Computed values

amorphous SiO2/HfO2 with an oxide layer of 75% Sc and 25% P by r2SCAN (remark: a learned potential made the glass) → threshold shift -0.219 V, added thickness 2.54 Å, energy per cation from its crystalline oxide -0.122 eV
Pna21 BiInO3(010) on R-3 Ba2BiSbO6(10-14), fit 2 by r2SCAN+rVV10 → work of separation 1.85 J/m², shortest distance across 2.02 Å, interface dipole 0.380 eV